First-principles data

Formula; Space group; Functional; Electron band mass [m_0]
Ga2Al2N3P; Cmm2, no. 35; r2SCAN; 0.25